Calculated properties

When IrNiTaZn (I-4m2, No. 119) is calculated with DFT (r2SCAN) (remark: doubtful), the 300 K lattice-scattering resistivity in the basal plane is 34.32 uOhm cm, the phonon resistivity ρph parallel to c at T = 300 K is 59.13 uOhm cm, the total EPC strength λ is 0.111 and the electronic MFP λe (T = 300 K) is 31.62 nm.
We ran hybrid DFT (HSE06) on Ba4ClSbTe2 (I4/mmm, No. 139) (remark: doubtful) and found that its me* is 0.38 m_0.
We ran HSE03 on CuNiPtZr (Pmmm, No. 47) and found that its mean density of states in a window of roughly ±0.2 eV centred on EF is 0.585 states/eV per atom and its average Fermi velocity is 3.851 10⁵ m/s.
We ran DFT (PBEsol) on Lu2SbTe (R3m, No. 160) and found that its calculated energy gap is 0.0 eV.
When CaCuO2 (P4/mmm) is calculated with DFT (LDA), the lowest optical phonon frequency at Γ (imaginary shown as negative) is 152.8 1/cm.
We ran DFT (PBEsol) on FK2RbTe (P4/mmm, No. 123) and found that its calculated smallest valence-to-conduction band gap at the same k-point is 2.233 eV.
When GaNiO3 (P63/mmc, No. 194) (+0.5% biaxial strain in the (11-20) plane) is calculated with DFT (PBEsol) (remark: without LO-TO splitting), the highest Γ-point phonon frequency is 722 1/cm.
When NiBi2 (C2/m) is calculated with DFT (r2SCAN), the mean density of states in a window of roughly ±0.2 eV centred on EF is 0.456 states/eV per atom.
When CaMgPd2Si2 (P-3m1, No. 164) is calculated with DFT (r2SCAN), the mean density of states in a window of roughly ±0.2 eV centred on EF is 0.384 states/eV per atom, the orientationally averaged unscreened plasma frequency is 5.757 eV, the unscreened plasma energy in the basal plane is 6.845 eV, the intraband plasma energy for polarisation parallel to the c axis is 2.391 eV, the directionally averaged resistivity–mean free path product is 12.03 10⁻¹⁶ Ω m² and the product of resistivity and electron mean free path in the ab plane is 8.750 10⁻¹⁶ Ω m².
We ran HISS on BInTaTi2 (P4/mmm, No. 123) and found that its mean density of states in a window of roughly ±0.2 eV centred on EF is 0.476 states/eV per atom.
When C2N3Ta2Ti3 (P3m1, No. 156) is calculated with DFT (PBEsol), the magnetic moment is 0.0 μB per atom.
We ran r²SCAN+rVV10 on Cl6Cs2CuPd (I4/mmm, No. 139) and found that its calculated energy gap is 0.0 eV.